Formula	System	Theory	Remark	Result
OH-covered SiO2 (101) surface (α-cristobalite model) with 4.9 (Si-O)3Si-OH groups per nm²	etch step (*O)2Si(OH)2 + H3PO4(g) → (*O)Si(OH)2(OPO(OH)2) + *OH (H3PO4 breaking the Si-O back bond; once the site has reacted with 1 H2O), cell area 1.63 nm²	ωB97M-V//r2SCAN+rVV10 with a CCSD(T) cluster correction	not checked against measurements	adsorption energy of the unreacted molecule (negative = exothermic) -1.44 eV; energy of the product relative to the separated reactants -0.72 eV
Si0.5Ge0.5(100)-(2×1), with one F on each dimer atom	etch step (*Si)SiF3 + F2(g) → *SiF + SiF4(g) (F2 breaking the last Si-Si back bond; once the site has reacted with 2 F2), at a site where one Si atom starts bonded to F at 1.56, F at 1.59, F at 1.60, Si at 2.34 Å, 1.22 nm² cell	ωB97M-V//r2SCAN+rVV10	not checked against measurements; one random arrangement of the alloy	adsorption energy of the unreacted molecule (negative = exothermic) -0.13 eV; ΔE_rxn (separated reactants → separated products) -7.66 eV
Si(100)(2×1)-F, one F atop each dimer atom	etch step (*Si)2(*SiF)GeF + HF(g) → (*Si)2GeF2 + *SiHF (HF breaking the Ge-Si dimer bond; Ge in place of the reacting Si atom), cell area 1.18 nm²	rev-vdW-DF2//r2SCAN+rVV10	not checked against measurements	adsorption energy of the unreacted molecule (negative = exothermic) -0.38 eV; energy of the product relative to the separated reactants -0.63 eV
otherwise H-covered 4H-SiC(000-1) with bilayer steps	reaction B(CH3)3(g) → B(CH3)2* + CH3* (dissociative adsorption; B(CH3)2 goes to the C atom and CH3 to the Si atom) at an atom of a step's edge and a top atom bonded to it (bare Si and bare C), 2.62 nm² cell	rev-vdW-DF2//r2SCAN+rVV10	not checked against measurements	precursor-state adsorption energy before reaction (negative = bound) -0.97 eV; E(product) − E(separated reactants) -2.71 eV